Crystal, System, Method, Remark, Lower limit of log10 of the uptake rate on oxidized TiN over that on HfO2 at 250 °C, Upper bound of the log10 uptake-rate ratio of oxidised TiN to HfO2 at 250 °C
"TiN(111) bearing a full monolayer of O on the next N sites, one third of them capped with H, vs. amorphous HfO2 at 6.7 OH/nm²", "initial uptake of MoO2Cl2 after the inhibitor (dimethylamino)trimethylsilane (100 Pa; a layer with a one-molecule gap in each cell wherever it stays), 10 Pa precursor partial pressure", transition-state theory on optB88-vdW//r2SCAN+rVV10 (no better than guessing on published processes), "r2SCAN+rVV10 missed its lab check on sticking probabilities; first steps on ideal surfaces, not a film's selectivity; one patch of a glass that a learned potential made; the limits are for a further step that takes 1 s or no time; this approach missed its lab check on selectivity; uptake on oxidised TiN is rough", -1.2, 0.0